Relaxed structures from a DFT study of a free-standing 0.68 nm thick (11-20) film of Ru (P63/mmc); 5 atomic layers, with 5 N atoms/nm² adsorbed in an ordered layer on the top face

They can include metastable forms, forms that only their symmetry keeps from distorting, and reference structures, such as a clean host or a free molecule. Many lattices were held, and may come from another functional.

A film (1 N and 10 Ru atoms), relaxed in PBEsol:
11
Lattice="4.2646 0 0 0 4.6915 0 0 0 20.4" pbc="T T F"
Ru 3.216 0.747 7.633
Ru 1.118 4.02 7.633
Ru 1.099 1.668 8.858
Ru 3.236 3.099 8.858
Ru 3.245 0.784 10.206
Ru 1.094 3.983 10.206
Ru 1.111 1.678 11.519
Ru 3.229 3.088 11.519
Ru 3.223 0.805 12.835
Ru 1.119 3.961 12.834
N 0.041 0.04 14.068

A film (1 N and 10 Ru atoms), relaxed in PBEsol:
11
Lattice="4.2646 0 0 0 4.6915 0 0 0 20.4" pbc="T T F"
Ru 3.172 0.679 7.584
Ru 1.039 3.94 7.601
Ru 1.039 1.592 8.848
Ru 3.172 3.03 8.814
Ru 3.171 0.736 10.148
Ru 1.039 3.895 10.124
Ru 1.039 1.547 11.535
Ru 3.17 3.068 11.531
Ru 3.171 0.736 12.68
Ru 1.038 3.817 12.991
N 1.039 3.575 14.6

A film (1 N and 10 Ru atoms), relaxed in PBEsol:
11
Lattice="4.2646 0 0 0 4.6915 0 0 0 20.4" pbc="T T F"
Ru 3.232 0.74 7.634
Ru 1.042 3.956 7.634
Ru 1.056 1.621 8.887
Ru 3.218 3.074 8.887
Ru 3.185 0.752 10.201
Ru 1.089 3.944 10.201
Ru 1.068 1.591 11.57
Ru 3.206 3.105 11.57
Ru 3.167 0.784 12.82
Ru 1.107 3.912 12.82
N 0.005 2.348 13.191

A film (1 N and 10 Ru atoms), relaxed in r2SCAN:
11
Lattice="4.2646 0 0 0 4.6915 0 0 0 20.4" pbc="T T F"
Ru 3.224 0.741 7.602
Ru 1.05 3.954 7.602
Ru 1.055 1.627 8.868
Ru 3.22 3.069 8.868
Ru 3.183 0.751 10.198
Ru 1.092 3.945 10.198
Ru 1.065 1.594 11.581
Ru 3.209 3.101 11.581
Ru 3.166 0.78 12.844
Ru 1.108 3.915 12.844
N 0.005 2.348 13.232

A film (1 N and 10 Ru atoms, net moment 2 μB), relaxed in r2SCAN:
11
Lattice="4.2646 0 0 0 4.6915 0 0 0 20.4" pbc="T T F"
Ru 3.207 0.765 7.603
Ru 1.068 3.931 7.603
Ru 1.054 1.608 8.866
Ru 3.22 3.087 8.866
Ru 3.186 0.757 10.199
Ru 1.089 3.939 10.199
Ru 1.064 1.594 11.576
Ru 3.21 3.102 11.576
Ru 3.165 0.784 12.845
Ru 1.109 3.911 12.845
N 0.005 2.348 13.236
